Simulation summary

Within PBE0-D3(BJ), the gas-phase reaction SiCl4(SMe2) → SiCl4 + Me2S (remark: a ligand is only loosely held) is found to have a Si-S distance to the leaving ligand in the reactant of 3.868 Å, a total Wiberg-Mayer bond order to the leaving ligand of 0.00, a Bader charge on the leaving ligand in the reactant of 0.01 e and an electronic dissociation energy to unrelaxed fragments of 18 kJ/mol.